Simulation summary

formula	space group	case	functional	remark	E_FS(H2O dissociation, adjacent fragments, r²SCAN) [eV]
Ge4Pd4Pr3(121) slab	Immm, no. 71	-	DFT-r2SCAN	on (121), O next to Pr, H to Ge	-1.16
γ-CuTi-type AgTi(001) slab	-	-	DFT-r2SCAN	on (001), O next to Ag, H to Ag and Ti	0.49
B3MnTi(010) slab	Cmcm, no. 63	-	DFT-r2SCAN	on (010), next to Mn	-0.77
B4Fe2V(112) slab	Immm, no. 71	-	DFT-r2SCAN	on (112), O next to V, H to B and Fe	-0.47
B2 CoGa	Pm-3m	(110) surface	DFT-r2SCAN	on (110), O next to Co and Ga, H to Co	-0.54
Co4SmSn6(001) slab	I-42m, no. 121	-	DFT-r2SCAN	on (001), O next to Sm and Sn, H to Co and Sm	-1.24
AcAu3Ge(112) slab	I4mm, no. 107	-	DFT-r2SCAN	on the Ge side of (112), O next to Ac, H to Ge	-1.22
Zr2Nb2C3	C2/m	(001) surface	DFT-r2SCAN	on (001), next to Nb and Zr	-4.05
V2Mn3Ga	Cmmm	(010) surface	DFT-r2SCAN	on the VMn side of (010), next to Mn and V	-2.41
TiCoSi	Pnma	(101) surface	DFT-r2SCAN	on (101), O next to Co and Ti, H to Co	-3.04
BaAuAl2Ge	I4mm	(001) surface	DFT-r2SCAN	on the first side of (001), O next to Ba, H to Au	-1.30
γ′-Co3Ti(111) slab	-	-	DFT-r2SCAN	on (111), O next to Ti, H to Co	-2.14